Calculated properties

## bismuth tantalum oxide glass (Ta/(Bi+Ta) = 0.44)
r²SCAN+rVV10 results
remark: a learned potential made the glass
mean Born effective charge (BEC) on bismuth atoms: 4.32 e
mean Born effective charge (BEC) on oxygen atoms: -2.62 e
mean Born effective charge (BEC) on tantalum atoms: 6.03 e

## amorphous Ga28Ge28Se44
r²SCAN+rVV10 results
remark: a learned potential made the glass
mean Born effective charge (BEC) on gallium atoms: 2.39 e
mean Born effective charge (BEC) on germanium atoms: 0.94 e
mean Born effective charge (BEC) on selenium atoms: -2.09 e

## amorphous Hf85Ba15 oxide
r²SCAN+rVV10 results
remark: a learned potential made the glass
mean Born effective charge (BEC) on barium atoms: 2.84 e
mean Born effective charge (BEC) on hafnium atoms: 4.86 e
mean Born effective charge (BEC) on oxygen atoms: -2.46 e

## amorphous Hf63Ti20La17 oxide
r²SCAN+rVV10 results
remark: a learned potential made the glass
mean Born effective charge (BEC) on hafnium atoms: 4.98 e
mean Born effective charge (BEC) on lanthanum atoms: 4.35 e
mean Born effective charge (BEC) on oxygen atoms: -2.51 e
mean Born effective charge (BEC) on titanium atoms: 4.69 e